Calculated properties

MoNbSe3Te (#31), 2D form, 3 layers; LDA; calculated band gap: 0.00 eV
Hg2Mo2NiIr3 intermetallic (#107); r2SCAN; calculated band gap: 0.00 eV